Compound  Space group  Functional  Result
monoclinic Ac4N2Te2S  C2/m  r²SCAN+rVV10  minimum Ac–N interatomic distance 2.32 Å; minimum Ac–S interatomic distance 3.03 Å; minimum Ac–Te interatomic distance 3.49 Å
orthorhombic Pt2GaSn  Pnma  r2SCAN  Pt 5d PDOS per atom integrated over occupied states 9.0; centre of gravity of the occupied Pt 5d states with respect to the Fermi energy -3.78 eV; Ga 4s PDOS per atom integrated over occupied states 1.3; centre of gravity of the occupied Ga 4s states with respect to the Fermi energy -6.85 eV; Ga 4p PDOS per atom integrated over occupied states 2.1; centre of gravity of the occupied Ga 4p states with respect to the Fermi energy -4.10 eV
monoclinic Rb2U3NbO12  C2/m  r²SCAN+U  Bader volume averaged over Rb sites 31.8 Å³; Bader volume averaged over U sites 14.7 Å³; Bader volume averaged over Nb sites 8.9 Å³; Bader volume averaged over O sites 17.2 Å³
monoclinic ordered Rb1.5Na0.5CuCl4  C2/m  r²SCAN+rVV10  hole effective mass along the b axis 0.81 m_e; hole effective mass along the c axis 36 m_e